ordered Mg0.75Zn0.25Se (110) (No. 215); r2SCAN; r²SCAN adsorption energy E_ads of molecularly adsorbed H2 -0.23 eV